{"formula": "H₃Se₂", "sg": "P1", "case": "at 2 GPa", "xc": "r²SCAN", "electron effective mass [mₑ]": 0.39}
{"formula": "CoTeBr", "sg": "P21/m", "xc": "SCAN", "remark": "doubtful", "electron effective mass [mₑ]": 0.67}
{"formula": "orthorhombic CdP₂", "case": "at 4 GPa", "xc": "TASK", "electron effective mass [mₑ]": 0.53}
{"formula": "Li₄Sr₄As₃P", "sg": "Pm", "case": "at 2 GPa", "xc": "mBJ", "electron effective mass [mₑ]": 0.52}
{"formula": "RaCaScPO₆", "sg": "F4̄3m", "xc": "GGA-PBEsol", "electron effective mass [mₑ]": 1.14}
{"formula": "C₅H₃ClN₂O₂", "sg": "P1", "case": "at 4 GPa", "xc": "vdW-DF-cx", "electron effective mass [mₑ]": 1.64}
{"formula": "LaSeO", "sg": "Cmce", "xc": "GGA-PBEsol", "electron effective mass [mₑ]": 0.46}
{"formula": "NaAu₃ZrTe₄", "sg": "P4̄2m", "case": "-3.6% biaxial strain in the (100) plane", "xc": "mTASK", "remark": "doubtful", "electron effective mass [mₑ]": 1.06}
{"formula": "Ca₄As₂BrI", "sg": "R3̄m", "xc": "r²SCAN", "electron effective mass [mₑ]": 0.46}
{"formula": "C₆N₆O₃", "sg": "P2₁", "xc": "HISS", "electron effective mass [mₑ]": 2.30}
{"formula": "Ge₃Cl₈", "sg": "F4̄3c", "xc": "PBEsol+D3(BJ)", "electron effective mass [mₑ]": 2.01}
{"formula": "CaPb₂S₃", "sg": "I4/mmm", "xc": "GGA-PBEsol", "electron effective mass [mₑ]": 0.25}
{"formula": "double perovskite Ba₂ZnMoO₆", "xc": "GGA-PBEsol", "electron effective mass [mₑ]": 1.42}
{"formula": "C₅H₁₀N₂O₅", "sg": "C2/c", "case": "at 1.5 GPa", "xc": "rVV10", "remark": "doubtful", "electron effective mass [mₑ]": 6.08}
{"formula": "SrBa₂Te₃", "sg": "P3̄m1", "xc": "MS2", "electron effective mass [mₑ]": 0.37}
{"formula": "SbNO", "sg": "I2₁2₁2₁", "xc": "HSE", "electron effective mass [mₑ]": 0.46}
{"formula": "Sc₂Bi₂Sb₂Te₉", "sg": "Cm", "case": "at 2 GPa", "xc": "r²SCAN+D3(BJ)", "electron effective mass [mₑ]": 0.87}
{"formula": "Fr3YLu2S6", "sg": "C2/m", "case": "at 2 GPa", "xc": "HSE", "remark": "doubtful", "electron effective mass [mₑ]": 0.41}
{"formula": "In4Al3P4As3", "sg": "R3m", "xc": "GGA-PBEsol", "electron effective mass [mₑ]": 0.08}
{"formula": "YbOCl", "sg": "R3̄m", "case": "-3% uniaxial strain along [11-20], other dimensions held", "xc": "r²SCAN+D3(BJ)", "electron effective mass [mₑ]": 1.17}
{"formula": "RbScS2", "sg": "P63/mmc", "xc": "r²SCAN", "electron effective mass [mₑ]": 0.71}
{"formula": "Li₂SnTe₃", "sg": "Cm", "case": "Cm order", "xc": "GGA-PBEsol", "remark": "doubtful: the gap is so narrow that the bands may be inverted", "electron effective mass [mₑ]": 0.24}
{"formula": "NbOBr3", "sg": "Aem2", "case": "on the lattice of VOBr3", "xc": "rev-vdW-DF2", "electron effective mass [mₑ]": 5.57}
{"formula": "In2Ga3P5", "sg": "Imm2", "case": "-1.6% biaxial strain in the (100) plane", "xc": "r²SCAN", "electron effective mass [mₑ]": 0.38}
{"formula": "CsAgAu₂Se₂", "sg": "C2/m", "case": "+0.8% biaxial strain in the (001) plane", "xc": "GGA-PBEsol", "remark": "doubtful", "electron effective mass [mₑ]": 0.39}
{"formula": "C₂H₆Se₆", "sg": "P2₁/c", "xc": "HSE06+D3", "electron effective mass [mₑ]": 1.79}
{"formula": "B2 SrTe", "case": "at 3 GPa", "xc": "rMGGAC", "electron effective mass [mₑ]": 0.39}
{"formula": "C₂₇H₂₂N₂O", "sg": "P1̄", "case": "at 3 GPa", "xc": "r²SCAN+D3(BJ)", "remark": "doubtful: the cell isn't fully relaxed", "electron effective mass [mₑ]": 1.86}
{"formula": "C10H3Br2Cl2IN2", "sg": "P1", "xc": "r²SCAN+D3(BJ)", "remark": "doubtful", "electron effective mass [mₑ]": 5.71}
{"formula": "KNaSr₂Cl₆", "sg": "R3", "xc": "OFR2", "electron effective mass [mₑ]": 0.45}
{"formula": "K3Na2AuO2Te", "sg": "P-4m2", "case": "-2% biaxial strain in the (001) plane", "xc": "r²SCAN", "electron effective mass [mₑ]": 1.03}
{"formula": "H₃CdSCl₃", "sg": "Pm", "xc": "HLE16", "electron effective mass [mₑ]": 0.33}